Simulation summary

PBEsol predicts that Ag2Zn2InGaS6 [P1, no. 1] (remark: doubtful: it relaxed to a cell whose proportions differ from the given one's by over 8%) has a volume of 21.3 Å³ per atom.
r2SCAN predicts that L12 TiPd3 [Pm-3m, no. 221] has a density of states within about 0.4 eV of the Fermi level of 0.792 states/eV per atom.